HSE06 on r2SCAN geometries gives InGaZnO₄ (space group R3m) doped with 1.4×10²¹ cm⁻³ Re on 11.1% of the Zn sites (crystal with Ga layers and Zn layers kept apart, neutral dopants (q = 0) in a periodic array, cell vectors fixed at the undoped r2SCAN lattice, site symmetry 1, no spin-orbit interaction) (remark: not checked against measurements; another form is close in energy, and other methods may prefer it) a Fermi level position with respect to the conduction band edge (E_F − E_c) of 1.268 eV.
LAK on r2SCAN geometries gives tellurium-doped Si₃Ge (P-4m2) containing 1.9×10²⁰ cm⁻³ of substitutional Te_Si (0.521% of that sublattice) (ordered alloy, neutral dopants (periodic supercell), site neighbored by 2 Si and 2 Ge, pristine r2SCAN lattice, site symmetry mm2, spin-orbit coupling excluded) (remark: not checked against measurements; another form is close in energy, and other methods may prefer it) a Fermi energy measured from the bottom of the conduction band for rigid filling of the undoped host bands with as many electrons of 0.202 eV and a density of states at the Fermi energy for a rigid-band model of the pristine host with equal electron density of 2.4e+21 per eV per cm³.
TASK on r2SCAN geometries gives F_O-doped rutile-type GeO₂ (P42/mnm) at 1.04% O-site occupancy (7.5×10^20 cm^-3) (neutral dopants arranged periodically, fixed undoped r2SCAN cell, without spin-orbit interaction) (remark: not checked against measurements) a Fermi energy measured from the bottom of the conduction band in the dopant-free host with as many added electrons and a uniform neutralizing background of 0.836 eV.
TASK on r2SCAN geometries predicts that Zn₂SnO₄ (P₄₁₂₂) doped to 1.5×10²¹ cm⁻³ with Ta on the Sn sublattice (12.5% of sites) (neutral dopants arranged periodically, fixed undoped r2SCAN cell, without spin-orbit interaction) (remark: not checked against measurements) has a Fermi energy measured from the bottom of the conduction band for rigid filling of the undoped host bands with as many electrons of 1.286 eV and a density of states at the Fermi energy for a rigid-band model of the pristine host with equal electron density of 2.3e+21 per eV per cm³.
TASK on r2SCAN geometries gives cubic BN (F-43m) with a 3.12% Si fraction on the B sublattice (2.7×10²¹ cm⁻³) (neutral dopants arranged periodically, fixed undoped r2SCAN cell, without spin-orbit interaction) (remark: not checked against measurements) a Fermi level position with respect to the conduction band edge (E_F − E_c) of 0.779 eV.
r2SCAN predicts that cubic BN (F-43m) with Ge on 3.12% of the B sites (2.7×10²¹ cm⁻³) (periodic array of neutral dopants, at the undoped r2SCAN lattice, no spin-orbit coupling) (remark: not checked against measurements) has a Fermi energy measured from the bottom of the conduction band for rigid filling of the undoped host bands with as many electrons of 0.741 eV and a density of states at the Fermi energy for a rigid-band model of the pristine host with equal electron density of 5.8e+21 per eV per cm³.
HSE06 on r2SCAN geometries predicts that MgZnO2 (Pmc21) with In on 12.5% of the Mg sites (2.6×10²¹ cm⁻³) (ordered alloy, periodic array of neutral dopants, at the undoped r2SCAN lattice, no spin-orbit coupling) (remark: not checked against measurements) has a Fermi energy measured from the bottom of the conduction band for rigid filling of the undoped host bands with as many electrons of 1.589 eV and a density of states at the Fermi energy for a rigid-band model of the pristine host with equal electron density of 3.3e+21 per eV per cm³.
LAK on r2SCAN+rVV10 geometries predicts that substitutionally Cl-doped HfS₂ (P-3m1, 1.04% of S sites, 3.1×10²⁰ cm⁻³) (layered bulk, periodic dopants (q = 0), undoped r2SCAN+rVV10 cell, w/o SOC) (remark: not checked against measurements) has a Fermi energy measured from the bottom of the conduction band in the dopant-free host with as many added electrons and a uniform neutralizing background of 0.072 eV.
r2SCAN predicts that substitutionally Si-doped MgZnO₂ (Pmc21), Si_Zn on 3.12% of the Zn sites, 6.6×10²⁰ cm⁻³ (ordered alloy, periodic dopants in charge state q = 0, undoped lattice parameters from r2SCAN, w/o SOC) (remark: not checked against measurements) has a Fermi energy measured from the bottom of the conduction band in the dopant-free host with as many added electrons and a uniform neutralizing background of 1.101 eV.
r2SCAN predicts that BAs (space group F-43m) doped with Ge to 2.3×10²¹ cm⁻³ (6.25% substitution of B) (neutral dopants arranged periodically, fixed undoped r2SCAN cell, without spin-orbit interaction) (remark: not checked against measurements) has a Fermi energy measured from the bottom of the conduction band for rigid filling of the undoped host bands with as many electrons of 0.440 eV and a density of states at the Fermi energy for a rigid-band model of the pristine host with equal electron density of 9.4e+21 per eV per cm³.
HSE06 on r2SCAN geometries gives bulk AlAs (F-43m) in which 1.56% of the arsenic sites are occupied by tellurium (impurity density 3.4×10²⁰ cm⁻³) (neutral dopants arranged periodically, fixed undoped r2SCAN cell, without spin-orbit interaction) (remark: not checked against measurements) a Fermi energy measured from the bottom of the conduction band in the dopant-free host with as many added electrons and a uniform neutralizing background of 0.228 eV.
r2SCAN gives Ta-doped In₂O₃ (Ia-3, 4.8×10²⁰ cm⁻³, 1.56% of In sites substituted) (periodically repeated neutral dopants, site with 6 O neighbors and point symmetry 2, r2SCAN lattice constants of the pristine host, no SOC) (remark: not checked against measurements; another form is close in energy, and other methods may prefer it) a Fermi energy measured from the bottom of the conduction band in the dopant-free host with as many added electrons and a uniform neutralizing background of 1.212 eV.
r2SCAN gives GaSb (space group F-43m) doped with Si to 1.1×10²¹ cm⁻³ (6.25% substitution of Ga) (periodically repeated neutral impurity, at the pure host's r2SCAN+rVV10 lattice constants, SOC not included) (remark: not checked against measurements) a Fermi energy measured from the bottom of the conduction band for rigid filling of the undoped host bands with as many electrons of 0.659 eV and a density of states at the Fermi energy for a rigid-band model of the pristine host with equal electron density of 6.5e+21 per eV per cm³.
TASK on r2SCAN geometries gives ZnO:Ge (P63mc, [Ge] = 1.2×10²¹ cm⁻³, 2.78% of Zn sites) (periodically repeated neutral impurity with 3m point symmetry, at the pure host's r2SCAN lattice constants, SOC not included) (remark: not checked against measurements; another form is close in energy, and other methods may prefer it) a Fermi energy measured from the bottom of the conduction band in the dopant-free host with as many added electrons and a uniform neutralizing background of 1.641 eV.
r2SCAN gives Al-doped wurtzite CdSe (P6₃mc) with Al on 2.78% of the Cd sites (4.9×10²⁰ cm⁻³) (periodically repeated neutral impurity, at the pure host's r2SCAN+rVV10 lattice constants, SOC not included) (remark: not checked against measurements) a Fermi level position with respect to the conduction band edge (E_F − E_c) of 1.086 eV.
LAK on r2SCAN geometries gives Zn₂SnO₄ (P₄₁₂₂) doped to 1.5×10²¹ cm⁻³ with W on the Zn sublattice (6.25% of sites) (periodically repeated neutral dopants, site with 6 O neighbors and point symmetry 2, r2SCAN lattice constants of the pristine host, no SOC) (remark: not checked against measurements) a Fermi energy measured from the bottom of the conduction band for rigid filling of the undoped host bands with as many electrons of 1.361 eV and a density of states at the Fermi energy for a rigid-band model of the pristine host with equal electron density of 2.2e+21 per eV per cm³.
LAK on r2SCAN geometries predicts that MgZnO₂(Pmc21):Ga_Mg 6.25%, 1.3×10²¹ cm⁻³ (ordered alloy, periodic dopants in charge state q = 0, undoped lattice parameters from r2SCAN, w/o SOC) (remark: not checked against measurements) has a Fermi energy measured from the bottom of the conduction band for rigid filling of the undoped host bands with as many electrons of 1.084 eV and a density of states at the Fermi energy for a rigid-band model of the pristine host with equal electron density of 2.3e+21 per eV per cm³.
HSE06 on r2SCAN geometries gives wurtzite CdS (P6₃mc) in which Ga replaces 6.25% of the Cd atoms, a dopant density of 1.2×10²¹ cm⁻³ (periodically repeated neutral impurity, at the pure host's r2SCAN+rVV10 lattice constants, SOC not included) (remark: not checked against measurements) a Fermi energy measured from the bottom of the conduction band for rigid filling of the undoped host bands with as many electrons of 1.377 eV and a density of states at the Fermi energy for a rigid-band model of the pristine host with equal electron density of 2.2e+21 per eV per cm³.
LAK on r2SCAN geometries gives In2O3 (Ia-3) with Re on 3.12% of the In sites (9.5×10²⁰ cm⁻³) (periodic array of neutral dopants, site beside 6 O, at the undoped r2SCAN lattice, site symmetry -3, no spin-orbit coupling) (remark: not checked against measurements) a Fermi energy measured from the bottom of the conduction band for rigid filling of the undoped host bands with as many electrons of 1.172 eV and a density of states at the Fermi energy for a rigid-band model of the pristine host with equal electron density of 1.6e+21 per eV per cm³.
LAK on r2SCAN geometries gives bulk ZnSe (F-43m) in which 3.12% of the selenium sites are occupied by bromine (impurity density 6.9×10²⁰ cm⁻³) (neutral dopants arranged periodically, fixed undoped r2SCAN cell, without spin-orbit interaction) (remark: not checked against measurements; the sampled k-points may miss some valleys) a Fermi level position with respect to the conduction band edge (E_F − E_c) of 1.052 eV.
r2SCAN gives 4H-SiC (P63mc) with Bi on 1.56% of the C sites (7.6×10²⁰ cm⁻³) (periodic array of neutral dopants, site beside 4 Si (hexagonal), at the undoped r2SCAN lattice, site symmetry 3m, no spin-orbit coupling) (remark: not checked against measurements; another form is close in energy, and other methods may prefer it; the Fermi level is uncertain) a Fermi level position with respect to the conduction band edge (E_F − E_c) of 0.294 eV.
TASK on r2SCAN geometries predicts that InAlP₂ in space group P-4m2 doped to 6.8×10²⁰ cm⁻³ with Se on the P sublattice (3.12% of sites) (ordered alloy, periodic dopants in charge state q = 0, undoped lattice parameters from r2SCAN, w/o SOC) (remark: not checked against measurements) has a Fermi energy measured from the bottom of the conduction band for rigid filling of the undoped host bands with as many electrons of 0.159 eV and a density of states at the Fermi energy for a rigid-band model of the pristine host with equal electron density of 4.7e+21 per eV per cm³.
LAK on r2SCAN+rVV10 geometries gives MoTe₂ (2H polytype, P63/mmc) containing 4.1×10²⁰ Br atoms per cm³ on 1.56% of its Te lattice sites (bulk vdW solid, neutral dopant array, undoped-host lattice parameters from r2SCAN+rVV10, site point group 3m, SOC off) (remark: not checked against measurements; another form is close in energy, and other methods may prefer it) a Fermi energy measured from the bottom of the conduction band for rigid filling of the undoped host bands with as many electrons of 0.105 eV and a density of states at the Fermi energy for a rigid-band model of the pristine host with equal electron density of 6.2e+21 per eV per cm³.
LAK on r2SCAN geometries gives Pb-doped In₂O₃ (Ia-3, 4.8×10²⁰ cm⁻³, 1.56% of In sites substituted) (periodically repeated neutral dopants, site with 6 O neighbors and point symmetry 2, r2SCAN lattice constants of the pristine host, no SOC) (remark: not checked against measurements; another form is close in energy, and other methods may prefer it) a Fermi energy measured from the bottom of the conduction band for rigid filling of the undoped host bands with as many electrons of 0.813 eV and a density of states at the Fermi energy for a rigid-band model of the pristine host with equal electron density of 1.1e+21 per eV per cm³.
HSE06 on r2SCAN geometries predicts that β-phase Ga₂O₃ (C2/m) at a doping level of 3.2×10²¹ cm⁻³ (I substituting for 5.56% of the O atoms) (neutral dopant superlattice, 3 Ga nearest neighbors, 1 of them tetrahedrally coordinated, lattice fixed at the undoped r2SCAN value, without SOC) (remark: not checked against measurements) has a Fermi level position with respect to the conduction band edge (E_F − E_c) of 1.818 eV.
HSE06 on r2SCAN geometries gives InGaZnO₄ (space group R3m) doped with 1.4×10²¹ cm⁻³ P on 11.1% of the Ga sites (Ga/Zn layer-ordered crystal, periodic neutral dopants on C_s sites, pristine r2SCAN cell, no SOC) (remark: not checked against measurements; another form is close in energy, and other methods may prefer it) a Fermi level position with respect to the conduction band edge (E_F − E_c) of 1.983 eV.
LAK on r2SCAN geometries predicts that cubic SrTiO₃ (Pm-3m) with a 2.08% H fraction on the O sublattice (1.0×10²¹ cm⁻³) (neutral dopants arranged periodically, fixed undoped r2SCAN cell, without spin-orbit interaction) (remark: not checked against measurements) has a Fermi energy measured from the bottom of the conduction band in the dopant-free host with as many added electrons and a uniform neutralizing background of 0.149 eV.
r2SCAN gives InGaZnO₄ (space group R3m) doped with 1.4×10²¹ cm⁻³ Ta on 11.1% of the Zn sites (Ga/Zn layer-ordered crystal, periodic neutral dopants on C_s sites, pristine r2SCAN cell, no SOC) (remark: not checked against measurements; another form is close in energy, and other methods may prefer it) a Fermi energy measured from the bottom of the conduction band for rigid filling of the undoped host bands with as many electrons of 1.875 eV and a density of states at the Fermi energy for a rigid-band model of the pristine host with equal electron density of 3.1e+21 per eV per cm³.
r2SCAN gives cubic BN (F-43m) with a 1.56% Se fraction on the N sublattice (1.3×10²¹ cm⁻³) (neutral dopants arranged periodically, fixed undoped r2SCAN cell, without spin-orbit interaction) (remark: not checked against measurements) a Fermi level position with respect to the conduction band edge (E_F − E_c) of 0.443 eV.
HSE06 on r2SCAN geometries predicts that In2O3 (Ia-3) with P on 3.12% of the In sites (9.5×10²⁰ cm⁻³) (periodic array of neutral dopants, site beside 6 O, at the undoped r2SCAN lattice, site symmetry 2, no spin-orbit coupling) (remark: not checked against measurements) has a Fermi energy measured from the bottom of the conduction band for rigid filling of the undoped host bands with as many electrons of 1.708 eV and a density of states at the Fermi energy for a rigid-band model of the pristine host with equal electron density of 2.3e+21 per eV per cm³.
LAK on r2SCAN geometries predicts that InGaZnO₄ (space group R3m) doped with 1.4×10²¹ cm⁻³ Te on 11.1% of the In sites (Ga/Zn layer-ordered crystal, periodic neutral dopants on C_s sites, pristine r2SCAN cell, no SOC) (remark: not checked against measurements; another form is close in energy, and other methods may prefer it) has a Fermi energy measured from the bottom of the conduction band in the dopant-free host with as many added electrons and a uniform neutralizing background of 1.312 eV.
TASK on r2SCAN geometries predicts that GaAlAs2 (P-4m2) with Si on 3.12% of the Ga sites (3.4×10²⁰ cm⁻³) (ordered alloy, periodic array of neutral dopants, at the undoped r2SCAN lattice, no spin-orbit coupling) (remark: not checked against measurements) has a Fermi energy measured from the bottom of the conduction band for rigid filling of the undoped host bands with as many electrons of 0.369 eV and a density of states at the Fermi energy for a rigid-band model of the pristine host with equal electron density of 2.9e+21 per eV per cm³.